First-principles data

Compound  Case  Method  Remark  Result
anatase (TiO2)  vanadium-for-Ti substitution, μ_tot(q = 0) = 1 μB, μ_tot(q = -1) = 2 μB  DD-r²SCAN  such values missed their lab check  optical ionization energy (vertical) for electron detrapping from charge -1 1.90 eV
beta-Ga2O3  Rh_{Ga}, Ga site, CN = 6 (O), d_avg = 2.00 Å, M = 2 μB (q = +2), 1 μB (q = +1)  DFT (r2SCAN)  one charge would lose its carrier to a band; the host also self-traps holes; such energies were too low in their lab check  vertical photoionization energy for hole emission from charge state +2 0.52 eV